Simulation summary

Task: estimate the GFN1-xTB (tight binding) result for tetragonal Ge3C [P-4m2].
Answer: bulk modulus 96 GPa

Q: What does PET-OMAD-S (machine-learned potential) give for monoclinic TiNbGe2Si2 [C2]?
A: The bulk modulus is 141 GPa.

Q: What does PET-MAD-S 1.6+D3(BJ) (machine-learned potential) give for monoclinic Ga2Al2AsSb3 [Pm]?
A: The bulk modulus is 57 GPa.

Task: estimate the MEAM (force field) result for trigonal intermetallic CoCu [P-3m1].
Answer: bulk modulus 177 GPa

Q: What does PBE give for zinc-blende SiGe [F-43m]?
A: The bulk modulus is 74 GPa.

Task: estimate the PBE result for In5P4As [R3m].
Answer: bulk modulus 57 GPa

Q: What does PET-OMat-S (machine-learned potential) give for SnSi2Ge3 [Cm]?
A: The bulk modulus is 59 GPa.

Task: estimate the PET-OMat-S+D3(BJ) (machine-learned potential) result for tetragonal Si5GeN8 [I-4].
Answer: bulk modulus 246 GPa

Q: What does PBEsol+D3(BJ) give for Al4AsP3 [P-43m]?
A: The bulk modulus is 88 GPa.

Task: estimate the revPBE+D3(BJ) result for tetragonal Cs2Li2BrCl3 [P-4m2].
Answer: bulk modulus 17 GPa

Task: estimate the MACE-MPA-0+D3(BJ) (machine-learned potential) result for orthorhombic barium strontium zirconium oxide BaSrZr2O6 [Cmcm].
Answer: bulk modulus 150 GPa

Task: estimate the PBEsol result for tetragonal titanium vanadium carbide TiVC2 [P4/mmm].
Answer: bulk modulus 296 GPa

Q: What does PET-MAD-S 1.6 (machine-learned potential) give for In2GaAl2P5 [R3m]?
A: The bulk modulus is 73 GPa.

Q: What does PET-MAD-S 1.6 (machine-learned potential) give for body-centered cubic barium?
A: The bulk modulus is 9 GPa.
Measurements on Ba (Im-3m) find a bulk modulus of 10.3 GPa (bcc).

Q: What does LDA give for monoclinic In4AsSb2P [Pm]?
A: The bulk modulus is 53 GPa.

Task: estimate the SevenNet-0 (machine-learned potential) result for monoclinic BiSc2SbSe2Te4 [Pm].
Answer: bulk modulus 14 GPa